Computed values

Formula & Symmetry & Case & Method & Remark & Highest Γ-point phonon frequency [cm⁻¹] \\
\hline
Ru3Zn & P-6m2 & +2% biaxial strain in the (10-10) plane, other dimensions held & r2SCAN & without LO-TO splitting & 257 \\
BaAu2SiO3Se & P1 & - & r2SCAN & without LO-TO splitting & 900 \\